* Zr7PS12 (space group R-3): r2SCAN mean imaginary dielectric constant ε₂ due to interband transitions at wavelengths of 800 to 2500 nm 2.2